First-principles data

formula  space group  case  theory  remark  result
monoclinic HfO2  P21/c  Ba incorporated on the Hf sublattice paired with a vacant O site, on the O site with 3 Hf neighbours at a mean 2.08 Å, net spin 0 μB at charge -2 and 1 μB at charge -3  DFT-HSE06  from an extrapolated curve; such barriers missed their lab check, and real ones can be far lower  Marcus electron-capture barrier, q = -2 0.15 eV
4H-SiC  -  Al incorporated on the C sublattice, on the hexagonal site of C, net spin 2 μB at charge +1 and 1 μB at charge 0  DFT-HSE06  the same atoms are lower as another defect; the spin is unsure; such barriers missed their lab check, and real ones can be far lower  Marcus electron-capture barrier, q = +1 1.35 eV; non-radiative hole-capture barrier by Marcus theory, starting from charge state 0 0.61 eV
alpha-Al2O3  R-3c  F on O's site next to interstitial H, net spin 1 μB at charge -1 and 0 μB at charge -2, in a metastable form at charge -1  DFT-r2SCAN  one charge is never the lowest (negative U); it has rearranged away from the named sites; from an extrapolated curve; such barriers missed their lab check, and real ones can be far lower  Marcus electron-capture barrier, q = -1 0.22 eV; non-radiative hole-capture barrier by Marcus theory, starting from charge state -2 2.39 eV
wurtzite GaN  P63mc  Al incorporated on the Ga sublattice paired with a vacant Ga site, net spin 3 μB at charge 0 and 2 μB at charge -1  DD-r2SCAN  the spin is unsure; the carrier changes its orbital on the way; such barriers missed their lab check, and real ones can be far lower  Marcus electron-capture barrier, q = 0 0.97 eV